When Zn₃Cd₄BeTe₈ (Pm) (-2% biaxial strain in the (100) plane) is calculated with DFT-LDA, the m_e* is 0.10 m₀.
We ran DFT (PBE) on TiHfPb₂O₆ (P4mm) (+1.5% biaxial strain in the (100) plane, other dimensions held) (remark: doubtful) and found that its m_e* is 0.58 m₀.
When gamma-copper monobromide (F4̄3m) is calculated with r2SCAN meta-GGA, the m_e* is 0.19 m₀. Measurements on CuBr (F-43m) find an electron mass of 0.28 m_e (from emission band temperature shift, exciton-electron collision emission).
We ran DFT (PBE) on AgAsS2 (R-3m) (remark: doubtful: the gap is so narrow that the bands may be inverted) and found that its m_e* is 0.23 m₀.